First-principles data

Task: estimate the G0W0 with the Bethe-Salpeter equation (from r2SCAN) result for K4InBr4Cl (#87).
Answer: computed optical energy gap from BSE on top of G0W0 4.21 eV, energy of the lowest-lying direct excitonic state at the G₀W₀+BSE level 4.23 eV and computed exciton binding energy E_b accounted for in the optical band gap 1.14 eV

Task: estimate the DFT (r2SCAN) result for MgB2C2 (#64).
Answer: computed band-gap energy 1.3 eV